DFT results

Compound; Case; Functional; Remark; Result
Si(100)-(2×1) with the dangling bond of each dimer atom saturated by H; band of the umbrella of CH3 bonded to C (one mode per cell) at the reacting site after the step Si-H* + Si(nPr)(OMe)3 → Si-Si(nPr)(OMe)2* + MeOH, 1.2 nm² cell; rev-vdW-DF2; the product may have lower forms; vibrational frequency in the harmonic approximation 1356 cm⁻¹
α-cristobalite SiO2(101) with a single-silanol density of 4.9 nm⁻²; "band of the O-H stretch of hydrogen-bonded OH bonded to Si (the higher in wavenumber of 2 such; one mode per cell) at the reacting site after the step O-H* + Mo(NtBu)2(NMe2)2 → O-Mo(NtBu)2(NMe2)* + HNMe2, 1.6 nm² cell"; rev-vdW-DF2; "such values missed their lab check in r2SCAN+rVV10; the product may have lower forms"; vibrational frequency in the harmonic approximation 3435 cm⁻¹
aminated monoclinic HfO2(001), with 3.8 bridging NH2 and 3.8 bridging OH per nm²; band of the O-H stretch of hydrogen-bonded OH bonded to two Hf (4 modes per cell), 1.1 nm² cell; rev-vdW-DF2; such values missed their lab check in r2SCAN+rVV10; harmonic freq. (intensity-weighted avg.) 2888 cm⁻¹
β-Si3N4(0001) functionalized with NH2 at 6.0/nm² and NH at 6.0/nm²; band of the N-H stretch of hydrogen-bonded NH bonded to Hf and Si (one mode per cell) at the reacting site after the step N-H* + Hf(MeCp)2Me(OMe) → N-Hf(MeCp)2(OMe)* + CH4, 1.5 nm² cell; DFT-PBEsol; "such values missed their lab check in r2SCAN+rVV10; the product may have lower forms"; vibrational frequency in the harmonic approximation 3155 cm⁻¹
gallium(III) nitride; Ge_{Ga}–N_{i} complex, charge 0, Cs symmetry, local vibrational mode: the highest of 5, mainly a stretch of N-N; RPBE at r²SCAN's lattice; -; vibrational frequency in the harmonic approximation 1101 cm⁻¹